First-principles data

With PBEsol, we obtain for cubic Hf₄Ge₃C (Pm3̄m, No. 221) a bulk modulus B of 144 GPa. With PET-OMat-S (machine-learned potential), we obtain for tetragonal BeCd₂HgTe₄ (beryllium cadmium mercury telluride) (I4̄2m, No. 121) a bulk modulus B of 39 GPa. With PBEsol, we obtain for trigonal Be₃Cd₃Se₂Te₄ (P3m1, No. 156) a bulk modulus B of 49 GPa. With r²SCAN, we obtain for cubic perovskite CaNbO3 (Pm-3m) a bulk modulus B of 194 GPa.